Calculated properties

Compound, Symmetry, Case, experiment, Functional, Remark, Ionization potential [eV]
(100) monoclinic zirconia surface, "P2_1/c, No. 14", film 5.1 angstroms in thickness, -, r2SCAN meta-GGA, -, 7.64
(110) silicon-I surface, -, "d_slab = 11.5 Å, hydrogen termination", -, optB88-vdW, -, 4.94
(001) ordered Zr0.5Ti0.5O2 surface, "I4_1/a, No. 88", film 7.8 angstroms in thickness, -, DFT (PBE), -, 7.38
MoSSe, Cm, "sheet, 1 layer", -, DFT-LDA, -, 5.86
sodium bismuth sulfide (NaBiS2), "R-3m, No. 166", "(11-20) slab, film 6.0 angstroms in thickness", -, HSE06@PBE, -, 4.85
Sc4InN5, I4/mmm, "(110) surface, 9.1 Å film", -, DFT (PBE), -, 3.83
ZnSn2O5, Cmcm, "(001) surface, 15.4 Å film", -, revTPSS, -, 6.45
(11-20) CuPt-ordered GaAs0.5Sb0.5 surface, "R3m, No. 160", film 4.2 angstroms in thickness, -, DFT (PBE), -, 4.93
(11-20) hexagonal cadmium telluride surface, -, film 9.2 angstroms in thickness, CdTe (F-43m): ionisation energy = 5.8 eV, DFT (PBEsol), -, 5.41
(0001) corundum-type indium sulfide surface, -, film 11.7 angstroms in thickness, -, RPBE, -, 6.69
Hf2N2ClBr, R3m, "sheet, 3 layers", -, HSE03, doubtful, 6.29
(110) zinc-blende tin carbide surface, -, "d_slab = 7.1 Å, hydrogen termination", -, HSE06@PBE, -, 5.03
AgLiS, Cmcm, "(100) surface, 6.8 Å film", -, PBE+D3, -, 4.90
SnSiO4, Pmn21, "(100) surface, 7.4 Å film", -, DFT-LDA, -, 6.73
WSSe, "R3m, No. 160", "2D form, 3-layer-thick film", -, rSCAN, doubtful, 5.88
(010) Ga3PAs2 surface, "Imm2, No. 44", film 17.8 angstroms in thickness, -, HSE06@PBE, -, 5.35